First-principles data

| Compound | Case | Functional | Remark | Result |
|---|---|---|---|---|
| Si(100)-(2×1), with one H on each dimer atom, carrying the product of Si-H* + MoCp2H2 → Si-MoH2(C5H5)* + CpH | reaction MoH2(C5H5)* + H2 → MoH3* + CpH, cell footprint 1.18 nm², gas pressure set to 10 Pa | transition-state theory on ωB97M-V//r2SCAN+rVV10 | not checked against measurements; the precursor's own reaction is doubtful | Arrhenius-form activation energy for release of the gaseous product from the surface at 250 °C 3.01 eV; log10 of the rate coefficient for desorption of the gaseous product in s⁻¹ at 250 °C -10.8 |
| monoclinic HfO2(-111) hydroxylated to 2.3 OH/nm² at terminal sites and 2.3 OH/nm² at bridging sites | reaction O-H* + MoCl5 → O-MoCl4* + HCl (with that O pulled off the surface), cell footprint 1.31 nm², gas pressure set to 10 Pa | transition-state theory on optB88-vdW//r2SCAN+rVV10 | not checked against measurements; other bonds change too; with estimated vibrations | Arrhenius-form activation energy for release of the gaseous product from the surface at 250 °C 0.38 eV; log10 of the rate coefficient for desorption of the gaseous product in s⁻¹ at 250 °C 11.5 |
| amorphous TiO2 at 4.1 OH·nm⁻² bearing the O-MoH(C5H5)2* species left when Cp2MoH2 reacts with O-H* and gives off H2 | reaction MoH(C5H5)2* + H2 → MoH2(C5H5)2* + H* (with that H on an atom that held the fragment, and then MoC10H12 leaves to the gas), cell footprint 1.46 nm², gas pressure set to 10 Pa | transition-state theory on r2SCAN+rVV10 | not checked against measurements; one patch of a glass that a learned potential made; with estimated vibrations | Arrhenius-form activation energy for release of the gaseous product from the surface at 250 °C 1.07 eV; log10 of the pre-exponential of the product desorption step in s⁻¹ at 250 °C 18.1; log10 of the rate coefficient for desorption of the gaseous product in s⁻¹ at 250 °C 7.8 |
| amorphous WO3 with 4.1 OH per nm² (a model of tungsten's native oxide) | reaction O-H* + MoCl5 → O-MoCl4* + HCl at a full inhibitor layer of trimethoxy(propyl)silane (bound by Si(nPr)(OMe)3 + H* → SiC5H13O2* + CH4O; 2.0 per nm²), 1.46 nm² cell, gas at 10 Pa | transition-state theory on rev-vdW-DF2//r2SCAN+rVV10 | not checked against measurements; a surface atom is drawn up, over an unknown barrier; one patch of a glass that a learned potential made; with estimated vibrations | Arrhenius-form activation energy for release of the gaseous product from the surface at 400 °C 0.59 eV; log10 of the rate coefficient for desorption of the gaseous product in s⁻¹ at 400 °C 10.3 |
| NH2-terminated α-cristobalite SiO2(101) (4.9 NH2/nm²) | reaction N-H* + RuCp2 → N-Ru(C5H5)* + CpH (RuCp2 = bis(cyclopentadienyl)ruthenium), cell footprint 1.63 nm², gas pressure set to 10 Pa | transition-state theory on HSE06-D3(BJ)//r2SCAN+rVV10 | not checked against measurements; the slab has a lower form; the surface is metastable, as it has a lower form | Arrhenius-form activation energy for release of the gaseous product from the surface at 250 °C 0.94 eV; log10 of the rate coefficient for desorption of the gaseous product in s⁻¹ at 250 °C 9.3 |
| clean ruthenium (0001) surface | reaction C4H7O2* + H2O → nPrCOOH + OH* at a full inhibitor layer of butanoic acid (bound by nPrCOOH → C4H7O2* + ½ H2; 6.3 per nm²), cell footprint 1.57 nm², gas pressure set to 10 Pa | transition-state theory on r2SCAN+rVV10 | this method missed its lab check on layers' densities and losses | Arrhenius-form activation energy for release of the gaseous product from the surface at 250 °C 1.42 eV; log10 of the pre-exponential of the product desorption step in s⁻¹ at 250 °C 20.2; log10 of the rate coefficient for desorption of the gaseous product in s⁻¹ at 250 °C 6.5 |
| hydroxylated monoclinic ZrO2 (-111) surface with a bridging OH density of 4.5 nm⁻² | reaction [C2H5O]* + MoCl5 → Cl* + [C2H5O]MoCl4 at a full inhibitor layer of ethanol (bound by EtOH + OH* → C2H5O* + H2O; 4.5 per nm²), cell footprint 1.33 nm², gas pressure set to 10 Pa | transition-state theory on r2SCAN+rVV10 | not checked against measurements; in the adsorbed product the ligand only bridges to the surface; with estimated vibrations | Arrhenius-form activation energy for release of the gaseous product from the surface at 400 °C 1.31 eV; log10 of the pre-exponential of the product desorption step in s⁻¹ at 400 °C 19.3; log10 of the rate coefficient for desorption of the gaseous product in s⁻¹ at 400 °C 9.5 |
| a-Ta2O5 slab with 4.7 surface OH per nm² | reaction C2H5O* + H2 → EtOH + H* at a full inhibitor layer of ethanol (bound by EtOH + OH* → C2H5O* + H2O; 4.7 per nm²), cell footprint 1.27 nm², gas pressure set to 10 Pa | transition-state theory on r2SCAN+rVV10 | this method missed its lab check on layers' densities and losses; one patch of a glass that a learned potential made; the slab has a lower form; with estimated vibrations | Arrhenius-form activation energy for release of the gaseous product from the surface at 250 °C 0.74 eV; log10 of the pre-exponential of the product desorption step in s⁻¹ at 250 °C 17.8; log10 of the rate coefficient for desorption of the gaseous product in s⁻¹ at 250 °C 10.7 |
| a-Si3N4 with 4.3 NH2/nm² and 4.3 NH/nm² | reaction N-H* + HfCl4 → N-HfCl3* + HCl at a full inhibitor layer of pinacolborane (bound by HBpin + H* → BC6H12O2* + H2; 1.7 per nm²), cell footprint 1.16 nm², gas pressure set to 10 Pa | transition-state theory on optB88-vdW//r2SCAN+rVV10 | not checked against measurements; its edge-sharing tetrahedra may be unusually reactive; one patch of a glass that a learned potential made; the separated products may be too high; the slab has a lower form; with estimated vibrations | Arrhenius-form activation energy for release of the gaseous product from the surface at 250 °C 0.60 eV; log10 of the rate coefficient for desorption of the gaseous product in s⁻¹ at 250 °C 10.0 |
| H-covered Si0.5Ge0.5(100)-(2×1) in which both atoms of every dimer carry one H each | reaction Ge-H* + MoOCl4 → Ge-MoOCl3* + HCl, cell footprint 1.22 nm², gas pressure set to 10 Pa | transition-state theory on rev-vdW-DF2//r2SCAN+rVV10 | not checked against measurements; one random arrangement of the alloy; with estimated vibrations | Arrhenius-form activation energy for release of the gaseous product from the surface at 250 °C 0.10 eV; log10 of the rate coefficient for desorption of the gaseous product in s⁻¹ at 250 °C 12.9 |
| a-MoO3 with 4.1 OH/nm² (Mo native oxide model) | reaction [C4H9O3P]H* + Hf(NMe2)4 → [C4H9O3P]Hf(NMe2)3* + HNMe2 (Hf(NMe2)4 = tetrakis(dimethylamido)hafnium) at a full inhibitor layer of butylphosphonic acid (bound by BuPO3H2 + OH* → PC4H10O3* + H2O; 3.4 per nm²), cell footprint 1.46 nm², gas pressure set to 10 Pa | transition-state theory on r2SCAN+rVV10 | not checked against measurements; a chelated product may be lower; an upper limit; may be too low, as electrons probably enter the slab's coarsely sampled conduction band; one patch of a glass that a learned potential made; with estimated vibrations | Arrhenius-form activation energy for release of the gaseous product from the surface at 250 °C 0.81 eV; log10 of the pre-exponential of the product desorption step in s⁻¹ at 250 °C 15.0; log10 of the rate coefficient for desorption of the gaseous product in s⁻¹ at 250 °C 7.1 |
| bare W(110) | reaction [C4H9S]* + MoCl5 → Cl* + [C4H9S]MoCl4 at a full inhibitor layer of butanethiol (bound by BuSH → C4H9S* + ½ H2; 6.1 per nm²), 1.48 nm² cell, gas at 10 Pa | transition-state theory on r2SCAN+rVV10 | not checked against measurements; each molecule is taken to wait as the bound ion; other bonds change too; the separated products may be too high; with estimated vibrations | Arrhenius-form activation energy for release of the gaseous product from the surface at 400 °C 1.28 eV; log10 of the pre-exponential of the product desorption step in s⁻¹ at 400 °C 20.5; log10 of the rate coefficient for desorption of the gaseous product in s⁻¹ at 400 °C 11.0 |